DFT results

SiO2/Si(110), added As atom (bonded to 2 O at 1.77 Å and 1 Si at 2.45 Å; 1.5 Å into the amorphous SiO2 from the interface) at a Si dangling bond (backed by two O and one Si) with As in place of the Si (charge 0; 1.5 Å into the amorphous SiO2 from the interface) in a stack / PBEsol ΔSCF on HSE06 geometries (remark: atoms' shifts narrowly missed their lab check; one small model of the interface) / difference of the As 3d binding energy from that of gaseous AsH3 (the solid's counted from the valence band maximum of Si, and the gas's from the vacuum level): -6.01 eV
α-cristobalite SiO2(101) surface with 4.9 single silanol groups per nm², band of the O-H stretch of hydrogen-bonded OH bonded to Si (one mode per cell) at the reacting site after the step O-H* + HfCp(NMe2)3 → O-Hf(NMe2)3* + CpH, computational cell 1.6 nm² in area / PBEsol (remark: such values missed their lab check in r2SCAN+rVV10; the product may have lower forms) / harmonic frequency: 1952 1/cm
reaction MoCp(CO)2(NO)(g) + 29/10 CH3OH(g) → Mo(s) + 4/5 CpH(g) + 59/10 HCHO(g) + 1/2 N2(g) / ωB97M(2) with measured sublimation enthalpies (remark: the same calculation in ωB97M-V missed its lab check) / change in enthalpy on reaction, ΔH, at 298 K: 3.17 eV
H-saturated 4H-SiC(11-20), neutral N atom on Si's site, slab model with a 1.07 nm² lateral cell / r²SCAN+rVV10 (remark: the dopant has lost some of that site's bonds) / mean length of the N atom's bonds to the host in the fifth atomic layer: 1.59 Å
4H-SiC [P63mc], Cl on C's site next to Si on C's site, 4H polytype, charge +2, spin 1/2, on the hexagonal site of C and the quasi-cubic site of C, about Cs symmetry, nucleus: C with 4 Si at 1.87 to 1.89 Å, 4.38 Å from the atom with the most spin / HSE06 / ¹³C Fermi contact term a: 24.6 MHz / ¹³C anisotropic hyperfine parameter b (A∥ = a + 2b): 1.62 MHz / spin density integrated over the atom's Voronoi cell: 0.017 electrons / l = 0 projected spin population in the atom's PAW sphere: 0.004 electrons / spin-up minus spin-down p occupation in the atom's PAW sphere: 0.008 electrons
uncovered (111) face of copper, surface Cu atom (bonded to 9 Cu, and to N of the adsorbate; 0.2 Å above the adsorbate-free surface's top heavy atom) beside intact adsorbed HNEt2, 1.14 nm⁻² coverage / RPBE ΔSCF on r²SCAN+rVV10 geometries (remark: its lab check passed, but had no case like this) / Cu 2p3/2 core-level binding energy (CLBE, Fermi-level reference, aligned to one measured peak): 932.48 eV / Cu 2p3/2 core-level shift with respect to the substrate line: -0.33 eV
amorphous gallium zinc oxide with an atomic Ga:Zn ratio of 1:2, nearest metal to an H on metal at an O vacancy holding one H (charge +1) / LAK ΔSCF on r²SCAN geometries (remark: not checked against measurements; a learned potential made the glass; some sites include a lasting rearrangement of the glass) / 1-sigma scatter of the Ga 2p core-electron binding energy shift (ΔCEBE) across 16 sites where the atom concerned is gallium: 0.25 eV / 1-sigma scatter of the Zn 2p core-electron binding energy shift (ΔCEBE) across 5 sites where the atom concerned is zinc: 0.20 eV
Si(110) with adsorbed H covering the rest of the surface, band of the bend of SiH bonded to two Cl and Ge (the lower in wavenumber of 2 such; one mode per cell) at the reacting site after the step SiHCl3(g) → SiHCl2* + Cl* (at two bonded surface atoms (bare Ge and bare Ge)), computational cell 1.3 nm² in area / rev-vdW-DF2 (remark: not checked against measurements; the product may have lower forms) / IIR per cell (E ⊥ surface): 57 km/mol
hexagonal Co [P63/mmc], step edge parallel to [0001] between (10-10) terraces, (6-1-50) vicinal slab, no reconstruction, step height 1 layer, terrace width 13.5 Å, short first interlayer spacing on the terrace, lowest-energy step-edge termination (PBEsol), minimum coordination number 7 at Co, mean for Co sites of coordination number 7 within 2.92 Å / PBEsol / displacement u⊥ from the bulk lattice site (normal to the vicinal plane, positive outwards): -0.10 Å / mean signed deviation of bond lengths from their bulk values: -2.2 % / centroid of the occupied d-projected DOS with respect to EF: -2.15 eV / atomic moment μat: 1.85 μ_B
zinc-blende GaAs [F-43m], Se on As's site next to Si on As's site, charge 0, Cs symmetry, local vibrational mode: the 2nd highest of 3 / r2SCAN / kinetic energy distribution (KED) fraction for the Si atom in the defect: 0.79 / greater of the fractional contributions to the mode kinetic energy from the 2 Ga neighbours 2.37 Å away from the Si of the defect: 0.10 / mode KE fraction on one Ga at 2.37 Å from defect Si (lower of 2 values): 0.10 / angle of the mode eigenvector to a ⟨110⟩ axis at the defect's silicon atom: 1 degrees
alpha-Al2O3 [R-3c], C on Al's site next to C on Al's site, charge +3, spin 1/2, about C1 symmetry, nucleus: O with 3 Al at 1.80 to 1.84 Å, 2.63 Å from the atom with the most spin / HSE06 / spin-up minus spin-down p occupation in the atom's PAW sphere: 0.024 electrons
amorphous gallium zinc oxide with an atomic Ga:Zn ratio of 5:1, O atom (bonded to 4 Ga; 2.84 Å from the defect) at an O vacancy (charge +2; the missing O was bonded to 3 Ga; nearest metals Ga at 1.7 Å, Ga at 2.4 Å, Ga at 2.7 Å, Ga at 2.9 Å and Ga at 3.2 Å) / r2SCAN (remark: such values missed their lab check; a learned potential made the glass) / ¹⁷O NMR quadrupolar coupling parameter C_Q: 2.49 MHz / EFG tensor asymmetry: 0.79
Si2Cl6/NiSi2(111) (Si termination, PF3 precoverage 1.7 nm⁻²), slab area 1.15 × 10⁻¹⁴ cm² per cell / r²SCAN+rVV10//rev-vdW-DF2 (remark: the same calculation in rev-vdW-DF2 missed its lab check on clean surfaces) / chemisorption or physisorption energy (negative if bound): -0.60 eV / E_ads − E_ads(clean surface), positive if weaker: -0.09 eV
loss of one H atom from adsorbed CH3CC to the surface, forming CH2CC* and H*, on Al-terminated NiAl(100) / rev-vdW-DF2 / C–H distance in the transition state, breaking bond: 1.59 Å / magnitude of the imaginary vibrational wavenumber at the saddle point, slab kept rigid: 1170 1/cm / net Bader charge of the adsorbate at the transition state: -2.84 e / ZPE(TS) − ZPE(reactant state): -0.14 eV
ordered Hf0.5Zr0.5O2 [Pc], F substitutional on O neighboring a F substitutional on O (FO–FO), polar orthorhombic phase, Hf and Zr in alternate (001) planes, charge +1, spin 1/2, on the O site with 1 Hf and 2 Zr at a mean 2.11 Å and the O site with 2 Hf and 1 Zr at a mean 2.11 Å, about C1 symmetry, nucleus: Zr with 7 O at 2.03 to 2.30 Å, 3.47 Å from the atom with the most spin / r²SCAN on HSE06 geometries (remark: hardly checked against measurements for such a metal; this charge is never the stable one; the orbital term is left out, and may be large; the isotropic part lacks core polarization; in a test radical the isotropic part was over 25% off the all-electron value) / b(⁹¹Zr) (axial hf coupling, A∥ = a + 2b): 0.62 MHz
atomic H adsorbed on amorphous Si3N4 with 4.3 NH2 and 4.3 NH per nm², coverage 0.86 per nm² / rev-vdW-DF2//r²SCAN+rVV10 (remark: not checked against measurements; a self-trapped state could be lower; one small patch, and a learned potential made the glass; the surface is metastable, as it has a lower form) / E_slab+ads − E_slab − E_ads,free: -0.67 eV / E_ads (vs. ½ H2): 1.76 eV
ethylcyclopentadienyl elimination step Al(N(CH3)2)(EtCp)* ⟶ Al(N(CH3)2)* + EtCp* on a RuAl(110) slab with mixed Al/Ru termination / RPBE//rev-vdW-DF2 (remark: this method puts whole depositions too far uphill; an adsorbate's ring lies on the surface, and has nearly left its metal) / reaction energy relative to isolated adsorbed species, without coadsorbate interactions: -0.81 eV
clean Pt(111) single-crystal surface, ordered monolayer of the sulfonic acid C6H6O3S (R-SO3H → RSO3* + ½ H2, R = phenyl), areal density 5 nm⁻², 2-molecule supercell / rev-vdW-DF2 (remark: includes a rearrangement of the surface) / average number of bonds to the surface: 3 per molecule / average O(molecule)–Pt(surface) bond distance: 2.28 Å
amorphous form of GaF3, reaction Ga* + 3 F* + PMe3(g) → Ga vacancy + GaF3(PMe3)(g) at a top Ga atom (originally bonded to 5 F), periodic surface cell, 1.39 nm² in area / RPBE//r²SCAN+rVV10 (remark: not checked against measurements; one site of one small amorphous model) / overall ΔE per removed atom: 0.30 eV
Ga on B's site beside an adatom of H in free-standing monolayer h-BN / r²SCAN+rVV10 + SOC (remark: such values missed their lab check) / ε(1+/0) − Ev: 0.47 eV / (+1/0) transition level referenced to vacuum: -5.58 eV / acceptor ionization energy (0/1-): 2.05 eV / (0/-1) transition level referenced to vacuum: -3.99 eV
InP, In on the P site (InP), charge +2, spin 1, about C3v symmetry, nucleus: P with 4 In at 2.52 to 2.57 Å, 4.3 Å from the atom with the most spin, mean of 6 alike / HSE06 (remark: the ground state is unsure; the isotropic part lacks core polarization) / ³¹P HFC Axx (principal value of smallest magnitude): 11.6 MHz / ³¹P A-tensor principal component of second-largest magnitude: 12.3 MHz / largest-magnitude principal value of the ³¹P hyperfine tensor: 43.8 MHz
a Ge dangling bond (backed by two Si and one Ge) with added OH near the interface of SiO2 on relaxed Si0.5Ge0.5(001), 0.5 Å into the Si0.5Ge0.5 from interface 2 / HISS (remark: one site in one model; one charge is only metastable; a lower structure may be missing; the passivant doesn't stay bonded at the defect; the defect moves or rebonds away from this site; its rebonding leaves an atom further out short of a bond; its depth differs with its charge; the same calculation in HSE06 missed its lab check) / defect transition level (0/-1) above EV of Si0.5Ge0.5: 1.81 eV
amorphous InGaZnO_x (In/Ga/Zn molar ratio 1/3/6), Ga atom (bonded to 4 O; 2.69 Å from the defect) at an O vacancy (charge +2; the missing O was bonded to 2 Ga and 1 Zn; nearest metals Ga at 1.8 Å, Zn at 1.9 Å, Ga at 2.7 Å, In at 3.1 Å and Zn at 3.1 Å) / HSE06 on r²SCAN geometries (remark: such values missed their lab check; a learned potential made the glass) / ⁷¹Ga quadrupole coupling C_Q (eQV_zz/h): -11.0 MHz
HfCl3F + HF → HfCl2F2 + HCl (gas-phase protonolysis) / ωB97X-D3(BJ) / newly formed Hf–F bond distance in product 1: 1.89 Å / Mayer bond index for the Hf-F bond formed in the first product: 1.03 / q_Hf (Hirshfeld, product 1): 0.86 e / length of the newly formed H–Cl bond in the second product: 1.28 Å / MBO of the newly formed H–Cl bond in product 2: 0.99